Simulation summary

| Compound | Space group | System | Method | Remark | Result |
|---|---|---|---|---|---|
| CaMgSeS | Amm2, No. 38 | - | DFT-r2SCAN | - | highest zone-centre vibration of the computed cell 354.4 cm⁻¹ |
| In4NSbAs2 | Pmm2 | - | DFT-PBEsol | - | highest zone-centre vibration of the computed cell 473.4 cm⁻¹; energy of mixing from In4NSb3 and In4NAs3 in the Pmm2 structure -4.675 meV/atom |
| wurtzite-stannite copper zinc silicon selenide | - | - | DFT-HSE06 | - | highest zone-centre vibration of the computed cell 430.0 cm⁻¹ |
| La2AlGaO6 | R-3 | - | MACE-MPA-0 (machine-learned potential) | - | highest zone-centre vibration of the computed cell 687.6 cm⁻¹ |
| Sr2PtCuP2 | Amm2 | - | SevenNet-0 (machine-learned potential) | - | highest zone-centre vibration of the computed cell 259.4 cm⁻¹ |
| Cu4TiTe2S2 | Fmm2, No. 42 | - | DFT-HSE06 | - | highest zone-centre vibration of the computed cell 384.9 cm⁻¹; energy of mixing from Cu4TiS4 and Cu4TiTe4 in the I-42m structure 35.52 meV/atom |
| CsKLiInCl6 | P3m1, No. 156 | - | DFT-r2SCAN | doubtful: two programs disagree under PBEsol | highest zone-centre vibration of the computed cell 341.2 cm⁻¹ |
| Mg2ZrIn | C2/m, No. 12 | - | SevenNet-0 (machine-learned potential) | - | highest zone-centre vibration of the computed cell 227.9 cm⁻¹ |
| cadmium cyanamide | P2_1/c, No. 14 | on the lattice of HgCN2 | rVV10 | - | highest zone-centre vibration of the computed cell 1921 cm⁻¹ |
| ordered Mg0.5Cd0.25Zn0.25S | Amm2, No. 38 | - | DFT-PBEsol | - | highest zone-centre vibration of the computed cell 358.1 cm⁻¹ |
| copper monosulfide | P4_2/mmc, No. 131 | - | MACE-MPA-0 (machine-learned potential) | - | highest zone-centre vibration of the computed cell 303.4 cm⁻¹ |
| ordered SiS0.5Te1.5 | Cm, No. 8 | - | HSE06+D3 | - | highest zone-centre vibration of the computed cell 538.2 cm⁻¹ |
| MgZnSiO4 | Cmc2_1, No. 36 | - | LC-ωPBE | - | highest zone-centre vibration of the computed cell 885.4 cm⁻¹ |
| CuNi2Sn | P4/mmm | - | PET-OMat-S (machine-learned potential) | - | highest zone-centre vibration of the computed cell 250.9 cm⁻¹ |
| Rb3ClBr2 | Immm, No. 71 | - | DFT-r2SCAN | - | highest zone-centre vibration of the computed cell 123.2 cm⁻¹ |
| CsRbBr2 | P-6m2 | 1 + 1 superlattice | DFT-r2SCAN | - | highest zone-centre vibration of the computed cell 96.06 cm⁻¹ |
| SnC | P42/mnm | - | DFT-r2SCAN | - | highest zone-centre vibration of the computed cell 694.5 cm⁻¹ |
| AlSe2 | P-1, No. 2 | - | PET-OMat-S+D3(BJ) (machine-learned potential) | - | highest zone-centre vibration of the computed cell 446.2 cm⁻¹ |
| Cd2MnICl5 | Cm, No. 8 | - | r²SCAN+rVV10 | - | highest zone-centre vibration of the computed cell 226.7 cm⁻¹; largest spin moment on one atom 4.556 μB; energy of mixing from Cd2MnI6 and Cd2MnCl6 in the P-31m structure 11.14 meV/atom |
| SnZrI6 | R-3, No. 148 | - | PET-OMAD-S (machine-learned potential) | - | highest zone-centre vibration of the computed cell 159.6 cm⁻¹ |
| ordered Cd0.25Hg0.75Te | I-42m, No. 121 | - | PET-OMat-S (machine-learned potential) | - | highest zone-centre vibration of the computed cell 136.1 cm⁻¹ |
| tricalcium silicate | P-43m, No. 215 | - | DFT (LDA) | - | highest zone-centre vibration of the computed cell 929.4 cm⁻¹ |
| Pb6S2TeSe3 | Cm, No. 8 | - | DFT-HSE06 | - | highest zone-centre vibration of the computed cell 197.7 cm⁻¹; energy of mixing from Pb3STe2 and Pb3SSe2 in the P-3m1 structure 6.379 meV/atom |
| NiAuSn4 | P4/mmm, No. 123 | - | SevenNet-l3i5 (machine-learned potential) | - | highest zone-centre vibration of the computed cell 114.1 cm⁻¹ |
| ordered CsK0.5Rb0.5O2Cl | Cm, No. 8 | - | DFT-r2SCAN | - | highest zone-centre vibration of the computed cell 1199 cm⁻¹; energy of mixing from CsRbO2Cl and CsKO2Cl in the Cm structure 0.684 meV/atom |
| MnCo7 | P4/mmm, No. 123 | - | DFT-r2SCAN | doubtful | highest zone-centre vibration of the computed cell 311.9 cm⁻¹ |
| HgGaSeI | P3m1, No. 156 | - | PBEsol+D4 | - | highest zone-centre vibration of the computed cell 266.1 cm⁻¹ |
| zincblende lead(II) sulfide | - | - | DFT (LDA) | - | highest zone-centre vibration of the computed cell 232.2 cm⁻¹ |
| HPbSI | C2/m, No. 12 | - | rVV10 | - | highest zone-centre vibration of the computed cell 2544 cm⁻¹ |
| CdAt2 | P4_2/nmc, No. 137 | - | HSE06+D3 | - | highest zone-centre vibration of the computed cell 153.1 cm⁻¹ |
| chalcopyrite lithium aluminum telluride | - | - | DFT-HSE06 | - | highest zone-centre vibration of the computed cell 341.1 cm⁻¹ |
| LaNi | C2/m, No. 12 | - | PET-OMat-S (machine-learned potential) | - | highest zone-centre vibration of the computed cell 249.4 cm⁻¹ |